Formula  Method  Shortest ruthenium-ruthenium bond from adsorbate to surface [Å]  Minimum bond length from adsorbed-species phosphorus to surface ruthenium [Å]  d_max(Ru-P) within the adsorbate [Å]  d_max(F-P) within the adsorbate [Å]
Ru(PF2)2(PF3)2* on Ru(0001)  rev-vdW-DF2  2.64  2.30  2.43  1.65